We ran optPBE-vdW on InGa3Te4I4 (space group No. 1) and found that its volume per atom is 38.8 Å³ per atom.
We ran PBEsol on ordered In0.25Al0.75N (space group No. 6) ((010)-plane biaxial strain: +2%) and found that its volume per atom is 11.9 Å³ per atom.